Calculated properties

r2SCAN, against HSE06's band edges gives a nitrogen-for-oxygen substitution in monoclinic Hf$_2$O$_2$SeS (space group P2$_1$, monoclinic) a defect's acceptor level, above the valence-band top of 0.71 eV, a defect's deepest level, from the nearer band edge of 0.71 eV, a peak energy of the acceptor's emission of 2.41 eV and a defect's classical barrier to capture of 2.81 eV.
DFT (r2SCAN) gives perovskite CaIrO$_3$ a mean surface energy of the equilibrium shape of 1.44 J/m², a share of the equilibrium shape on its main form of face of 29 %, a flatness of the equilibrium shape of 1.07, an elongation of the equilibrium shape of 1.04, a sphericity of the equilibrium shape of 0.95 and a formation energy of a 5 nm particle of -1.732 eV per atom.
hybrid DFT (HSE06) predicts that orthorhombic BaYAgTe$_3$ (space group Cmcm, orthorhombic) has a theoretical band gap of 1.4 eV.
DFT (r2SCAN) gives tetragonal Rb$_4$W$_4$O$_{13}$ (space group P4/mmm, tetragonal) a density of 7.42 g/cm³, an energy above competing phases of 79 meV/atom, a cohesive energy of 5.69 eV/atom and a states at Fermi level of 0.09 per eV per atom.
r2SCAN+U gives triclinic GaTi$_3$O$_8$ (space group P$\bar{1}$, triclinic) an energy of formation of -2.8 eV per atom.
r2SCAN+rVV10 gives tetragonal NaTlCd$_2$Te$_4$ (space group I$\bar{4}$2m, tetragonal) a shear modulus of 8 GPa and a Young's modulus of 22 GPa.
DFT (r2SCAN) predicts that trigonal Pt$_9$Au$_6$B$_2$ (space group P31m, trigonal) has a net moment of 0.0 μB per atom.
DFT (r2SCAN) predicts that the (11$\bar{2}$2) hexagonal HoGa$_2$ surface (space group P6/mmm, hexagonal) has a work function of 4.1 eV.
DFT (r2SCAN) predicts that cubic FeCoAs (space group F$\bar{4}$3m, cubic) has a volume of 14 Å³ per atom.
optB86b-vdW predicts that trigonal K$_3$NaCu$_4$Se$_4$ (space group P$\bar{3}$m1, trigonal) has a density of 4.29 g/cm³ and an energy above competing phases of 23 meV/atom.
r2SCAN+rVV10 predicts that the (11$\bar{2}$0) rhombohedral Bi$_6$TeO$_{12}$ surface (space group R$\bar{3}$, rhombohedral) has a semilocal electron affinity of 2.28 eV and a semilocal ionisation energy of 5.11 eV.
derived from HSE06, and from the study of doping limits (r2SCAN, against HSE06's band edges) predicts that triclinic Li$_4$Mg$_2$GeSi$_3$Te$_4$S$_8$ (space group P1, triclinic) has a span between the two doping limits of 0.54 eV.
DFT (r2SCAN) predicts that Al3ReO6 (space group R-3) has an energy of formation of -2.7 eV per atom.
DFT (r2SCAN) predicts that Mo2GaAlGe2 (space group C2) has a density of 8.01 g/cm³, an energy above competing phases of 23 meV/atom, a cohesive energy of 4.43 eV/atom and a states at Fermi level of 0.60 per eV per atom.
r2SCAN+rVV10 predicts that Ta32Se5S8 (space group Imm2) has a density of 13.36 g/cm³, an energy above competing phases of 55 meV/atom, a cohesive energy of 7.30 eV/atom and a states at Fermi level of 0.48 per eV per atom.
DFT (r2SCAN) predicts that orthorhombic Th$_3$Te (space group Pbcm, orthorhombic) has a bulk modulus of 57 GPa.
DD-RSH-CAM with spin-orbit coupling predicts that monoclinic HgGa$_2$SnAsP$_3$ (space group Cm, monoclinic) has a theoretical band gap of 1.1 eV.
r2SCAN+rVV10 gives hexagonal Sr$_5$PtBi$_3$ (space group P6$_3$/mcm, hexagonal) a volume of 34 Å³ per atom.
r2SCAN+rVV10 predicts that NaLaOTe (space group P4/nmm) has a theoretical band gap of 2.5 eV.
r2SCAN+rVV10 predicts that the (112) tetragonal Cs$_4$TeO$_5$ surface (space group I4, tetragonal) has a surface energy of 0.4 J/m².
r2SCAN+rVV10 predicts that the (001) monoclinic Ag$_2$CdGeTeSe$_3$ surface (space group Cm, monoclinic) has a surface energy of 0.3 J/m².
DFT (r2SCAN) predicts that trigonal Pm$_2$Y$_2$O$_5$Se (space group P$\bar{3}$m1, trigonal) has a density of 6.46 g/cm³ and an energy above competing phases of 71 meV/atom.
DFT (r2SCAN) predicts that tetragonal Sc$_4$Bi$_2$O (space group I4/mmm, tetragonal) has a volume of 21 Å³ per atom.
DD-RSH-CAM with spin-orbit coupling predicts that GeOsSe (space group Pmn21) has a theoretical band gap of 0.9 eV.
DFT (r2SCAN) gives the (001) triclinic Pb$_2$MgZn$_7$Sn$_2$O$_8$ surface (space group P1, triclinic) an adsorption energy of whole H2O in r2SCAN of -1.03 eV.
DFT (r2SCAN) predicts that rhombohedral Ni$_7$Pt (space group R$\bar{3}$m, rhombohedral) has a density of 11.01 g/cm³, an energy above competing phases of 96 meV/atom, a cohesive energy of 4.73 eV/atom and a states at Fermi level of 1.15 per eV per atom.
a calculation of effective masses (r2SCAN on HSE06's structure, without spin-orbit coupling) predicts that triclinic Pb$_{15}$Zr$_{16}$O$_{45}$(TeO$_3$) (space group P1, triclinic) has a mean hole mass of 3.72 mₑ, a hole mass in the lightest direction of 1.77 mₑ, a hole mass in the heaviest direction of 8.85 mₑ, a density-of-states mass of the holes of 3.74 mₑ, a holes' distance to the next band at their edge of 1.93 eV and a holes' least distance to the next band, among the states near their edge of 1.68 eV.
revTPSS predicts that monoclinic Pd$_5$Pb$_3$ (space group C2/c, monoclinic) has a density of 13.01 g/cm³ and a states at Fermi level of 0.58 per eV per atom.
DFT (r2SCAN) predicts that Ag7NiAl8Te15I (space group P1) has an energy of formation of -0.4 eV per atom.
a search for hops corrected in HSE06 (with a learned potential, which alone relaxed some or all structures) predicts that tetragonal Gd$_3$LuPa$_4$O$_{16}$ (space group P$\bar{4}$m2, tetragonal) (ion: H, by: interstitial, directions: 3) has a migration barrier for interstitial H in all three directions, by HSE06 of 0.34 eV.
DFT (PBEsol) gives the (0001) surface of YHf6N9 (space group R-3) (remark: may be polar) a surface energy of 1.9 J/m².
HSEsol gives BaBiCl5 (space group C2/c) (no spin) a theoretical band gap of 3.3 eV.